DFT results

crystal & symmetry & system & method & remark & result \\
\hline
ordered Sc0.5In0.5N & R-3m & -0.75% (0001) biaxial strain & DFT (PBEsol) & - & strain energy 1.913 meV atom⁻¹; mean biaxial stress (tension positive) -3.402 GPa \\
ordered Sc0.625In0.375N & R-3m & - & DFT (PBEsol) & - & orientationally averaged effective hole mass (harmonic average) 0.404 m₀; G_VRH 121.0 GPa; polycrystalline Young's modulus (Hill) 302.2 GPa; C11 397.8 GPa; C12 113.0 GPa \\
Rb2NaTiOF5 & I4mm & - & WC & - & calculated band gap 4.2 eV \\
Sb4Se3 & R-3m & pressure: 3 GPa & optPBE-vdW & without LO-TO splitting & highest Γ-point phonon frequency 191 1/cm \\
SrSiNb2O8 & C2/m & - & DFT (PBEsol) & - & softest optical mode frequency at q = 0 (negative if unstable) 61.04 1/cm; mean high-frequency relative permittivity 3.546; orientationally averaged refractive index in the long-wavelength limit 1.883 \\
LaAu2Ga2 & I4/mmm & - & SOGGA & - & mean atomic volume 20 A^3/atom \\
Nb2Ru3Al & Cmmm & - & HSE06 hybrid DFT & - & E_f -0.7 eV atom⁻¹ \\
ScAuSe2 & R3m & - & PET-OMAD-S (machine-learned potential) & - & mean atomic volume 23 A^3/atom \\
WV2 & Fd-3m & - & SevenNet-l3i5 (machine-learned potential) & - & E_f 0.1 eV atom⁻¹ \\
Ti3NbIn2 & P4/mmm & pressure: 10 GPa & DFT (PBEsol) & - & mean atomic volume 17 A^3/atom \\
NbMoAs2 & Imm2 & - & PET-OMat-S (machine-learned potential) & - & mean atomic volume 17 A^3/atom \\
Mg2Rh3In & Cmmm & - & BEEF-vdW & - & mean atomic volume 16 A^3/atom \\
ZrVS3Se & P3m1 & - & rVV10 & - & density of states within about 0.2 eV of the Fermi energy 0.341 states/eV per atom; DOS spin polarization near E_F 84.29 %; G_VRH 22.99 GPa; polycrystalline Young's modulus (Hill) 57.73 GPa; C11 115.5 GPa; C12 35.48 GPa \\
Pd2FeAu & P4/mmm & - & HSE06 hybrid DFT & doubtful: it relaxed to a cell whose proportions differ from the given one's by over 8% & C13 141.6 GPa; C33 197.6 GPa; C44 51.65 GPa; highest spin moment of any atom 3.711 Bohr magnetons; Poisson's ratio (Hill) 0.376; longitudinal sound velocity v_l (polycrystalline) 4.118 km s⁻¹ \\
LaScO2S & P4mm & - & HSE06 hybrid DFT & - & calculated E_g (direct) 4.806 eV \\
Ba3SiO & Imma & pressure: 6 GPa & BEEF-vdW & - & mean atomic volume 28 A^3/atom \\